Computed values

## Ni3TeSe in P2_1/m, no. 11
DFT-r2SCAN results
calculated band gap: 0.00 eV

## CsTl2Mn3Cl9 in R-3m
r2SCAN+U+rVV10 results
volume: 25.9 Å³ per atom

## BiPbFrCl6 in P312, no. 149
r2SCAN+rVV10 shifted to the HSE06 gap results
refractive index at 589 nm (across c): 1.88
refractive index at 589 nm (along c): 1.87

## Hg5At2 in C2/m, no. 12
r2SCAN shifted to the HSE06 gap + SOC results
refractive index at long wavelengths: 4.14
electronic permittivity: 17.1
refractive index at 589 nm: 3.73
birefringence at long wavelengths: 1.061
birefringence at 589 nm: 0.252
onset of direct absorption at 1 per μm: 0.70 eV

## Sb17S27 in P1, no. 1
r2SCAN+rVV10 results
net spin moment (with spin-orbit coupling): 0.95 μB per formula unit

## GaPtNi in C2/m, no. 12
DFT-r2SCAN results
elastic constant (C46): 9.9 GPa

## Ni3Hf7 in P6_3mc, no. 186
DFT-r2SCAN results
states at Fermi level with spin-orbit coupling: 0.96 per eV per atom
cohesive energy with spin-orbit coupling: 5.87 eV/atom

## Hf2ZrNiPt2Al3 in Amm2
DFT-r2SCAN results
formation energy: -0.97 eV per atom

## Ag5PtLa6 in Cmmm, no. 65
DFT-r2SCAN results
elastic constant (C44): 15.8 GPa
elastic constant (C55): 17.9 GPa
elastic constant (C66): 13.1 GPa

## PdCuKSe5 in P2_1/m, no. 11
DFT-r2SCAN results
mean Bader charge (K): 0.84 e
mean Bader charge (Cu): 0.42 e
mean Bader charge (Pd): 0.14 e
mean Bader charge (Se): -0.28 e

## SnAl4Ni15 in P4/mmm, no. 123
DFT-r2SCAN results
electrons per atom (filled shells, Sn 5p): 2.9
band centre from the Fermi level (filled shells, Sn 5p): -4.72 eV

## PaMg2K3Se6 in C2/m, no. 12
r2SCAN+rVV10 results
field gradient Vzz (Mg): 0.078 ×10²¹ V/m²
field gradient's asymmetry (Mg): 0.29
quadrupole coupling size (Mg): 0.377 MHz
highest NQR line (Mg): 0.111 MHz
field gradient Vzz (Pa): 8.03 ×10²¹ V/m²
field gradient's asymmetry (Pa): 0.00

## SnCaSr2N in P4/mmm, no. 123, 119Sn Mössbauer resonance
r2SCAN+rVV10 results
isomer shift against CaSnO3 or SnO2 (Sn): 1.95 mm/s
quadrupole splitting (Sn): -1.13 mm/s
field gradient Vzz (Sn): 13.6 ×10²¹ V/m²
field gradient's asymmetry (Sn): 0.00

## InPt7Ge2 in I4/mmm, no. 139
DFT-r2SCAN results
calculated band gap: 0.00 eV

## CuPt4Ca2Sb3 in P-4m2, no. 115
DFT-r2SCAN results
reflectance (450 nm): 45 %
reflectance (550 nm): 45 %
reflectance (633 nm): 51 %
reflectance (650 nm): 51 %

## Ni4TiY2Ge3 in P-4m2, no. 115
DFT-r2SCAN results
states at the Fermi level: 0.55 per eV per atom